Computed values

CsLiMgS₂ in C2/m; HISS (remark: doubtful); hole eff. mass (directional harmonic avg.) 1.304 m_0
Ge7S3Se4 in R3m; optPBE-vdW; hole eff. mass (directional harmonic avg.) 0.187 m_0
LaPtSb in F-43m; r2SCAN meta-GGA; hole eff. mass (directional harmonic avg.) 0.069 m_0; GH 27.58 GPa; Hill Young's modulus EH 75.23 GPa; C11 161.5 GPa; C12 57.53 GPa
TlMgZnBO3Br2 in R3; DFT (PBEsol); hole eff. mass (directional harmonic avg.) 2.410 m_0; GH 12.30 GPa; Hill Young's modulus EH 33.11 GPa; C11 87.38 GPa; C12 37.84 GPa
AgHg2BSe3S in Pmn21; r2SCAN meta-GGA; hole eff. mass (directional harmonic avg.) 0.209 m_0; frequency of the highest optical mode at Γ in the computed cell 634.9 cm-1; mixing enthalpy with respect to Pmn21 AgHg₂BS₄ and Pmn21 AgHg₂BSe₄ -5.305 meV per atom
BaSrTe₂O₈ in R-3; HSE06 hybrid DFT (remark: doubtful); hole eff. mass (directional harmonic avg.) 3.166 m_0
Sb₄SeTe₅ in C2/m; HLE17; hole eff. mass (directional harmonic avg.) 0.139 m_0
Li2GaScO4 in I-4; r2SCAN meta-GGA (remark: doubtful); hole eff. mass (directional harmonic avg.) 8.581 m_0